{"formula": "Na(100)/SrPd2(100) interface", "xc": "r²SCAN+rVV10", "work of separation per unit area [J m-2]": 1.27, "minimum interfacial distance [Å]": 2.76, "ΔΦ (film relative to the substrate) [eV]": -1.20}
{"formula": "PtCoO2(0001)/MgTiO3(0001) interface", "xc": "r²SCAN+rVV10", "minimum interfacial distance [Å]": 2.12, "interfacial dipole energy [eV]": 2.77}
{"formula": "PbCl2(001) grown on BaCl2(001)", "xc": "r²SCAN+rVV10 with HSE06 band edges", "valence-band edge of the film above that of the substrate [eV]": -0.0797, "conduction-band edge of the film above that of the substrate [eV]": -2.07}
{"formula": "a-Si0.5Y0.5O1.5N0.17/4H-SiC", "xc": "r²SCAN with hybrid band edges", "remark": "a learned potential made the glass; this method failed a lab check: barrier for electrons", "conduction-band edge of the insulator above that of the semiconductor [eV]": 1.61}
{"formula": "Ge0.1875Si0.8125/Si heterostructure on a (001) Si0.90625Sn0.09375 substrate", "xc": "HSE06 with spin–orbit coupling", "conduction-band edge of the second layer above that of the first layer [eV]": -0.145, "valence-band edge of the first layer above that of the second layer [eV]": 0.0880, "calculated band gap of the first layer [eV]": 0.868, "calculated band gap of the second layer [eV]": 0.811}
{"formula": "TmNiSb(110) grown on Si(110)", "xc": "r²SCAN+rVV10 with HSE06 band edges", "remark": "4f levels left out", "valence-band edge of the film above that of the substrate [eV]": 0.324, "conduction-band edge of the film above that of the substrate [eV]": -0.409}
{"formula": "RuO2(100)/Hf2Si(211) interface", "xc": "r²SCAN+rVV10", "work of separation per unit area [J m-2]": 5.62, "minimum interfacial distance [Å]": 2.00, "ΔΦ (film relative to the substrate) [eV]": 1.53}
{"formula": "WTe2 on PtSe2", "xc": "HSE06 with r²SCAN's spin-orbit shift", "calculated band gap of the bottom layer [eV]": 1.74, "calculated band gap of the top layer [eV]": 1.14}
{"formula": "Sb(0001) on top of CaWO4(001)", "xc": "r²SCAN+rVV10 with HSE06 band edges", "remark": "this method failed a lab check: a barrier's change between two metals on one substrate", "electron Schottky barrier [eV]": 1.54, "hole Schottky barrier [eV]": 4.05}
{"formula": "AlN(11-20)/Si2N2O(110) interface", "xc": "r²SCAN+rVV10", "work of separation per unit area [J m-2]": 3.59, "minimum interfacial distance [Å]": 1.73, "interfacial dipole energy [eV]": -0.432}
{"formula": "WO3(001) grown on AgYTe2(001)", "xc": "r²SCAN+rVV10 with HSE06 band edges", "valence-band edge of the film above that of the substrate [eV]": -2.10, "conduction-band edge of the film above that of the substrate [eV]": -1.88}
{"formula": "hexagonal Sn3ZnHf5", "sg": "P63/mcm", "xc": "DFT (r2SCAN)", "elastic shear modulus [GPa]": 76, "Young's modulus of elasticity [GPa]": 189}
{"formula": "InAs(110) grown on MgPSe3(0001)", "xc": "r²SCAN+rVV10 with HSE06 band edges", "valence-band edge of the film above that of the substrate [eV]": 1.51, "conduction-band edge of the film above that of the substrate [eV]": -1.20}
{"formula": "MnIr(112)/Ta3N5(001) interface", "xc": "r²SCAN+rVV10", "minimum interfacial distance [Å]": 2.03, "interfacial dipole energy [eV]": 0.637}
{"formula": "Au(111) on Y2Si2O7(111) (thortveitite structure)", "xc": "r²SCAN+rVV10", "remark": "this method failed a lab check: a work of adhesion's change between two substrates", "interface separation energy [J m-2]": 0.680, "work of adhesion (lesser of the work of separation and twice the metal surface energy) [J m-2]": 0.678, "contact angle θ [degrees]": 117}
{"formula": "ScF3(110)/Si(110) interface, coincidence cell 2", "xc": "r²SCAN+rVV10", "work of separation per unit area [J m-2]": 1.30, "minimum interfacial distance [Å]": 1.73, "interfacial dipole energy [eV]": -0.0812}
{"formula": "Re(10-10)/1L-TiS3", "xc": "r²SCAN+rVV10", "remark": "the sheet didn't stay whole", "unrelaxed separation energy per unit area [J m-2]": 5.80, "interfacial separation d_int [Å]": 1.76, "contact work function [eV]": 4.84, "ΔE_vac on adding the sheet [eV]": -0.0193}
{"formula": "GeSe(100) grown on Cu2CdGeTe4(110)", "xc": "r²SCAN+rVV10 with HSE06 band edges", "valence-band edge of the film above that of the substrate [eV]": -0.232, "conduction-band edge of the film above that of the substrate [eV]": 0.574}
{"formula": "bilayer SrPSe3", "xc": "r²SCAN+rVV10", "normal stiffness [GPa/nm]": 35.5, "shear-mode force constant per unit area [GPa/nm]": 7.90, "vertical separation Δz from the lower layer's top atom to the upper layer's bottom atom [Å]": 3.25}
{"formula": "hexagonal MnNi2Te3", "sg": "P63/mmc", "xc": "DFT (r2SCAN)", "crystal density [g cm⁻³]": 7.43, "formation energy with respect to competing phases [meV atom⁻¹]": 82, "cohesive energy per atom [eV/atom]": 3.48, "density of states at the Fermi energy [per eV per atom]": 0.40}
{"formula": "NaYS2(0001) grown on Cs2HgO2(110)", "xc": "r²SCAN+rVV10 with HSE06 band edges", "valence-band edge of the film above that of the substrate [eV]": 0.172, "conduction-band edge of the film above that of the substrate [eV]": -0.0542}
{"formula": "monoclinic ordered MgSiAs0.5P1.5", "sg": "C2", "xc": "DFT (r2SCAN)", "calculated band gap [eV]": 1.57}
{"formula": "Au(001)–BiOCl(001) (matlockite type) interface", "xc": "r²SCAN+rVV10 with HSE06 band edges", "electron Schottky barrier [eV]": 0.305}
{"formula": "PtSn(10-10)/ZnCN2(110) interface", "xc": "r²SCAN+rVV10", "remark": "this method failed a lab check: work of separation", "work of separation per unit area [J m-2]": 0.613}